DFT results

r²SCAN run on wurtzite BeS, +2% biaxial strain in the (0001) plane finished: out-of-plane strain normal to (0001) = -0.644 %
r²SCAN run on Ca4Au4As3P (Cm, monoclinic) (remark: doubtful) finished: heat of formation = -1.0 eV atom⁻¹
MACE-MPA-0 (machine-learned potential) run on CsInSe2 (I-4m2, tetragonal) finished: min. optical phonon freq. at Γ (imag. as negative) = 47.16 cm^-1
r²SCAN run on Na2Bi2O2SSe (P4mm, tetragonal), +1.5% uniaxial strain along [001], other dimensions held finished: strain energy per atom = 1.258 meV per atom, stress along the uniaxial loading direction (positive for tension) = 1.391 GPa
r²SCAN run on Mg3Zn2O5 (I4/mmm, tetragonal), +3.6% shear strain between [001] and [100] finished: mean nearest-neighbor separation = 2.099 Å, shortest O–X distance (X in the first shell) = 2.081 Å, maximum distance from O to its first-shell neighbors = 2.156 Å
GGA-PBEsol run on Zr2N (I41/amd), +4.5% biaxial strain in the (001) plane finished: density of states within about 0.2 eV of the Fermi energy = 0.571 states/eV per atom, strain energy per atom = 64.19 meV per atom, average in-plane normal stress (+ tensile, − compressive) = 12.60 GPa
r²SCAN run on BaSe3 (P-421m), +1.2% uniaxial strain along [100] finished: strain energy per atom = 0.450 meV per atom, stress along the uniaxial loading direction (positive for tension) = 0.407 GPa
DFT-LDA run on LaNiZn (P4/nmm, tetragonal) finished: computed energy band gap = 0.0 eV